Computed values

Crystal	System	Method	Remark	Result
V_Si near the polar-face nitrided SiO₂–4H-SiC interface	3.2 Å into the 4H-SiC from interface 1, the Si face, (0001), of 4H-SiC against nitrided SiO2, at a site bonded to 4 C	HSE06 hybrid DFT	one site in one model; the defect moves or rebonds away from this site; its rebonding leaves an atom further out short of a bond; this method missed its lab check	(+2/+1) charge transition level above the VBM of 4H-SiC 1.01 eV; +2/+1 transition level below the CBM of 4H-SiC 2.12 eV; (+2/+1) charge transition level above the a-SiO₂ VBM 3.53 eV; E_C − E_t (+2/+1, a-SiO₂) 3.94 eV
H-containing O vacancy near the Al₂O₃ interface with the 4H-SiC(0001) face	0.8 Å into a-Al₂O₃ from interface 1, Al₂O₃/4H-SiC(0001) (Si face)	HISS	one site in one model; one charge is only metastable; the glass itself may hold the carrier; the same calculation in HSE06 missed its lab check	(+1/0) charge transition level above the VBM of 4H-SiC 3.90 eV